r²SCAN-D4/SMD//B3LYP-D4 with no outer waters run on aqueous conversion of [TiCl2(OH)(H2O)3] (octahedral, doublet) to [TiCl2(OH)(H2O)2] (trigonal bipyramidal, doublet), balancing H2O in the liquid state (remark: not checked against measurements) finished: standard Gibbs free energy change at 25 °C = 10.7 kJ mol⁻¹
ωB97M-V/SMD//B3LYP-D4 with no outer waters run on aqueous conversion of [Mg(C6H4O2)(OH)(H2O)2]⁻ (trigonal bipyramidal, singlet, ligand bound by 2 phenolic O) to [Mg(C6H4O2)(OH)(H2O)]⁻ (tetrahedral, singlet, ligand bound by 2 phenolic O), balanced by liquid water; ligand, in any protonation state: catecholate (remark: not checked against measurements) finished: standard Gibbs free energy change at 25 °C = 4.0 kJ mol⁻¹
LC-ωPBE-D3(BJ)/SMD//B3LYP-D4 with no outer waters run on the aqueous conversion of [Y(H3SiO4)2(H2O)6]⁺ (dodecahedral, singlet, ligand bound by 2 O, protonated at O ×6) to [Y(H3SiO4)2(H2O)5]⁺ (pentagonal bipyramidal, singlet, ligand bound by 2 O, protonated at O ×6), balanced by liquid water; ligand, in any protonation state: silicate (remark: not checked against measurements) finished: standard Gibbs free energy change at 25 °C = -4.5 kJ mol⁻¹
ωB97M-V/SMD//B3LYP-D4 with no outer waters run on the aqueous conversion of [Cu(C3H4N2)2(OH)(H2O)2]⁺ (square pyramidal, doublet, ligand bound by 2 ring N, protonated at ring N ×2) to [Cu(C3H3N2)(C3H4N2)(H2O)3]⁺ (square pyramidal, doublet, ligand bound by 2 ring N, protonated at ring N), balanced by liquid water; ligand, in any protonation state: pyrazole (remark: not checked against measurements) finished: standard Gibbs free energy change at 25 °C = 9.1 kJ mol⁻¹